Simulation summary

Y3Au2Ge [No. 123] by PBEsol => electronic density of states near the Fermi level (within about 0.2 eV) 0.718 states/eV per atom, Drude ħω_p (rms average over x, y and z) 4.129 eV, Drude ħω_p (ab-plane component) 4.400 eV, Drude plasma frequency for light polarized along c 3.524 eV, directionally averaged resistivity–mean free path product 15.03 10⁻¹⁶ Ω m², bulk resistivity × MFP, basal plane 13.21 10⁻¹⁶ Ω m²